VP (I41md) by PET-OMAD-S (machine-learned potential) (remark: without LO-TO splitting) => highest zone-center phonon frequency 421 cm-1
ZnAl$_{4}$Si (I4$_{1}$/amd, no. 141) by PBEsol (remark: without LO-TO splitting) => highest zone-center phonon frequency 335 cm-1
Pb3CdSe4 (C2/m) by LDA (remark: without LO-TO splitting) => highest zone-center phonon frequency 153 cm-1
Rb$_{4}$ClBr$_{3}$ (Pm-3m, no. 221), +1.2% [110] uniaxial strain by PBEsol+D3(BJ) (remark: without LO-TO splitting) => highest zone-center phonon frequency 114 cm-1
NiSn$_{4}$ (I4/mmm, no. 139), (001)-plane biaxial strain: -2.4% by PBEsol (remark: without LO-TO splitting) => highest zone-center phonon frequency 190 cm-1
NaLuRuH$_{6}$ (F-43m, no. 216) by PBEsol (remark: without LO-TO splitting) => highest zone-center phonon frequency 1869 cm-1
LiCu$_{3}$SSe (P3m1, no. 156) by r2SCAN (remark: without LO-TO splitting) => highest zone-center phonon frequency 416 cm-1
LuIrF6 (R-3) by r2SCAN (remark: without LO-TO splitting) => highest zone-center phonon frequency 627 cm-1
InAl$_{4}$P$_{5}$ (I-4, no. 82) by SevenNet-l3i5 (machine-learned potential) (remark: without LO-TO splitting) => highest zone-center phonon frequency 400 cm-1
WZr2TiN4 (Pmm2) by SevenNet-l3i5 (machine-learned potential) (remark: without LO-TO splitting) => highest zone-center phonon frequency 789 cm-1
C (R-3m, no. 166), +3.6% [0001] uniaxial strain by LDA (remark: doubtful: the k-mesh, or the interpolation on it, may be too coarse; without LO-TO splitting) => highest zone-center phonon frequency 1612 cm-1; vs expt.: unstrained C (diamond, Fd-3m): highest zone-centre phonon 1332 cm⁻¹ (single crystal, Raman)
Cs$_{3}$KAuI$_{2}$Cl (Pm, no. 6), at the lattice parameters of Cs$_{3}$RbAuI$_{2}$Cl by r2SCAN (remark: without LO-TO splitting) => highest zone-center phonon frequency 110 cm-1